Simulation summary

At the transition-state theory on r2SCAN+rVV10 level, the Pb monomer on monolayer MoSe₂ (remark: this method missed its lab check on barriers; the prefactor is assumed, and may be tenfold off; only a scale, as the barrier is under 3 kT) shows a jump rate per path along the easiest diffusion direction at 400 °C of 8.3e+11 s⁻¹.
At the transition-state theory on PBEsol with r2SCAN+rVV10's prefactor level, an individual copper atom adsorbed on the (111) surface of platinum under an equibiaxial compressive strain of 1.5% (remark: not checked against measurements) shows a jump rate per path along the easiest diffusion direction at 25 °C of 2.1e+09 s⁻¹, a jump rate per path along the easiest diffusion direction at 100 °C of 8.7e+09 s⁻¹, a jump rate per path along the easiest diffusion direction at 250 °C of 4.4e+10 s⁻¹ and a jump rate per path along the easiest diffusion direction at 400 °C of 1.1e+11 s⁻¹.